Within r2SCAN on HSE06 geometries, Li on Al's site next to Sc on Al's site in wurtzite AlN (P63mc) (charge +1, spin 3/2, about Cs symmetry, nucleus: Al with 4 N at 1.85 to 1.91 Å, 1.91 Å from the atom with the most spin, mean of 2 alike) is found to have a ²⁷Al quadrupolar coupling constant of 4.41 MHz and a ∫(ρ↑ − ρ↓) dV over the atom's Voronoi cell of -0.004 electrons.